Computed values

1. MeCpH adsorbed on Al-terminated D023-ZrAl3(110), MeCpH: 1-methylcyclopentadiene: rev-vdW-DF2 (remark: this method missed its lab check on binding energies) harmonic-oscillator adsorption free energy at 10 Pa, 200 °C 0.22 eV, harmonic-oscillator adsorption free energy at 10 Pa, 300 °C 0.50 eV, harmonic-oscillator adsorption free energy at 10 Pa, 400 °C 0.78 eV
2. amorphous Ta2O5 with an areal OH density of 4.7 groups/nm², reaction O-Zr(C5H5)(NMe2)2* + H2O → O-Zr(C5H5)(NMe2)(OH)* + HNMe2 (co-reactant's ligand exchange; following O-H* + ZrCp(NMe2)3 → O-Zr(C5H5)(NMe2)2* + HNMe2; the grafted Zr is bonded to one O of the surface; one surface proton has also moved), periodic surface cell, 1.27 nm²: HSE06-D3(BJ)//r2SCAN+rVV10 (remark: not checked against measurements; one patch of a glass that a learned potential made; the starting surface has a lower form) adsorption energy before reaction (negative if bound) -0.98 eV, ΔE_rxn from the separated reactants to the separated products, at the most favourable site found -0.51 eV
3. In2O3 with an amorphous structure, In atom (bonded to 6 O at 2.15 to 2.49 Å), non-defective cell, melt-quench realization 6: HSE06 on r2SCAN geometries (remark: such values missed their lab check, which had only other elements; a learned potential made the glass) ¹¹⁵In quadrupolar coupling constant C_Q 176 MHz
4. orthorhombic zirconium disilicide (space group No. 63), freestanding 0.73-nm-thick (001)-oriented thin film, number of atomic layers N = 4: PBEsol on rescaled r2SCAN geometries Fermi-level DOS per atom 0.382 states/(eV atom)
5. gas-phase ligand-exchange reaction SiCl3CH2CH3 + Zn(C2H5)2 → SiCl2(CH2CH3)2 + Zn(C2H5)Cl: ωB97X-D3(BJ) d(Si-Cl) for the reacting bond of reactant 1 2.04 Å, MBO(Si–Cl) for the reacting bond in the first reactant 1.21, Si partial charge in the first reactant (Hirshfeld scheme) 0.36 e, length of the reacting Zn–C bond in the second reactant 1.96 Å, Mayer bond index for the Zn-C bond that reacts in the second reactant 0.97, q(Zn) (Hirshfeld, second reactant) 0.48 e
6. the gas-phase protolysis HfH3(CH3O) + H2 → HfH4 + CH3OH: collision-limit rate theory on ωB97M-V//ωB97X-D3(BJ) (remark: this method missed its lab check on rates; no saddle was found, and the real rate may be far lower) upper bound on log10(reaction probability per collision) at 100 °C (high-pressure limit) -29.5, upper bound on log10(reaction probability per collision) at 200 °C (high-pressure limit) -23.2, upper bound on log10(reaction probability per collision) at 300 °C (high-pressure limit) -19.1, upper bound on log10(reaction probability per collision) at 400 °C (high-pressure limit) -16.2
7. the reactant complex of the gas-phase protolysis HfF4 + CH3CH(CH3)OH → Hf(CH3CH(CH3)O)F3 + HF, singlet: ωB97M-V//ωB97X-D3(BJ) (remark: not checked against measurements) ΔH_298 with respect to the isolated reactants -96.3 kJ mol⁻¹
8. α-cristobalite SiO2(101) with a single-silanol density of 4.9 nm⁻², gain peak (mostly the O-H stretch of weakly hydrogen-bonded OH bonded to Si; the lower in wavenumber of 2 such) in the infrared difference spectrum (after less before, reacting groups only, field normal to the surface, 20 cm-1 line width) of the step O-H* + HfCp2Me2 → O-Hf(C5H5)2Me* + CH4, supercell cross-section 1.6 nm²: r2SCAN+rVV10 (remark: not checked against measurements; the product may have lower forms) IR band strength gained per cell, quoted for a single line with the same peak height 170 km/mol
9. Ni(dmap)2 adsorbed on Al/Ni-terminated NiAl(110) precovered with 12.2 Al per nm², 1.64 nm² cell, dmap: 1-dimethylamino-2-propoxide: rev-vdW-DF2 C–O bond distance in the adsorbate 1.43 Å, maximum Ni–N bond distance in the adsorbate 2.16 Å
10. hafnon (hafnium silicate), W interstitial defect, dopant-favourable growth limit, μ_W − μ_W(elemental) = 0 eV: r2SCAN with HSE06 band edges (remark: a lower state may be missing; an unsure finite-size correction; not checked against measurements) defect formation energy of the +4 charge state for E_F at the valence band edge -5.55 eV
11. SiH3SiH2 on N(CH3)2-covered, Si-terminated TaSi2(10-12) (N(CH3)2 coverage 3.9 nm⁻²), cell cross-section 1.53 nm^2: rev-vdW-DF2 (remark: the surface itself rearranges; an adsorbed state may be short-lived) sum of net atomic Bader charges over the adsorbate -0.56 e, ΔΦ_ads 0.01 eV, upper end of the adsorbate's harmonic vibrational spectrum 2151 cm^-1
12. pyridine adsorbed on bare amorphous HfO2, molecular adsorbate, areal density 0.84 nm⁻²: HSE06-D3//r2SCAN+rVV10 (remark: not checked against measurements; one small patch, and a learned potential made the glass) binding energy to the surface (negative if bound) -1.95 eV
13. the aqueous cleavage of the Ga-As bond of Ga(OH)2(H2O)-AsH2 (a cluster model of GaAs) by HCl, 3 further explicit waters, etchant at 1 mol/L, its parts already together, an alternative to the lowest path found, direct path with no adduct: r2SCAN-D4/SMD//B3LYP-D4 (remark: this method missed its lab check; the metal has fewer neighbors than in many solids, so may react far more easily than its film; the metal may hold too few waters; ωB97M-V's barriers on metals are below measured ones) overall free-energy barrier ΔG‡ (25 °C, largest climb from the reactants or any earlier minimum) 76.6 kJ mol⁻¹
14. amorphous In-Ga-Zn-O (In:Ga:Zn = 1:3:2), O atom (bonded to 1 In, 1 Ga and 1 Zn; to 1 In, 2 Ga and 1 Zn without the defect; 1.39 Å from the defect) at an O vacancy (charge +2; the missing O was bonded to 1 In, 2 Ga and 1 Zn; nearest metals In at 2.0 Å, Ga at 2.3 Å, Zn at 2.4 Å, Ga at 2.4 Å and In at 2.7 Å): r²SCAN (remark: not checked against measurements; a learned potential made the glass; includes a lasting rearrangement of the glass; without the cell's charged background, about 0.2 eV higher per unit of positive charge; with the core hole its sign may differ) ΔE_B(O 1s, initial state) with respect to the pristine-film O average 0.07 eV, initial-state O 1s core-level shift (CLS) from the same atom's binding energy in the pristine structure 0.40 eV
15. solid Co(C19H29Si) (C19H29Si has SMILES CC1=C(C)C(C[Si]([c-]2cccc2)(C(C)C)C(C)C)=C1C), molecular crystal, space group P21/c, 4 formula units per primitive cell: rev-vdW-DF2 average cobalt–carbon bond length 2.013 Å, min. intermol. C-H dist. 2.66 Å, shortest H···H contact between neighboring molecules 2.15 Å, shortest C···C contact between neighboring molecules 3.55 Å
16. splitting of surface-bound AlI3 into surface-bound AlI2 and I on the Al/Sc-terminated (111) face of Al3Sc already carrying 7.7 adsorbed bromine atoms per square nanometer, cell cross-section 1.16 nm^2: RPBE//rev-vdW-DF2 E_TS − E(gas-phase reactant) 1.81 eV